According to PBEsol, Br1 Cl2 H1 Rb4 in P2/m has a min. optical phonon freq. at Γ (imag. as negative) of 35.91 1/cm, an orientationally averaged electronic relative permittivity ε_r,∞ of 2.550 and a mean long-wavelength refractive index of 1.597.

At the HSE06 level, As1 Cu1 Na2 in Cmcm (+1% [001] uniaxial strain) shows a min. optical phonon freq. at Γ (imag. as negative) of 90.80 1/cm.

According to PET-OMat-S (machine-learned potential), Ca1 Ni2 Si1 in Pmmn has a min. optical phonon freq. at Γ (imag. as negative) of 101.0 1/cm.

At the HSE06 level, Mo1 N6 Nb2 Zr3 in P-6m2 shows a min. optical phonon freq. at Γ (imag. as negative) of 67.38 1/cm.

At the HSE12 level, Ca2 N1 Sb1 Zn1 in P4/mmm shows a min. optical phonon freq. at Γ (imag. as negative) of 40.26 1/cm.

According to PBEsol, Ca1 Mo2 O4 in I4_1/amd (+3.6% [100] uniaxial strain) has a min. optical phonon freq. at Γ (imag. as negative) of -317.4 1/cm.

At the PET-OMat-S (machine-learned potential) level, Al1 Ga3 In1 Sb5 in R3m ((0001)-plane biaxial strain: +2%) shows a min. optical phonon freq. at Γ (imag. as negative) of 28.28 1/cm.

According to PBEsol, Ag2 Cu1 Pt5 in I4/mmm has a min. optical phonon freq. at Γ (imag. as negative) of 60.16 1/cm, a phonon-limited in-plane resistivity ρ_ab at 300 K of 6.769 μΩ cm, a ρ_ph(300 K) along c of 9.454 μΩ cm, an electron-phonon interaction constant lambda of 0.207 and an electron MFP at 300 K of 13.65 nm.

According to PBEsol, Al1 Ga1 K2 O4 in I-4 has a min. optical phonon freq. at Γ (imag. as negative) of 98.39 1/cm.

According to r²SCAN+D3(BJ), F2 O1 Se1 in P2_1/m (P = 1 GPa) has a min. optical phonon freq. at Γ (imag. as negative) of 67.88 1/cm.

According to r²SCAN, Al1 In4 Sb5 in I-4m2 has a min. optical phonon freq. at Γ (imag. as negative) of 36.75 1/cm.

At the HSE06 level, Hg1 O2 in Pa-3 shows a min. optical phonon freq. at Γ (imag. as negative) of 50.80 1/cm.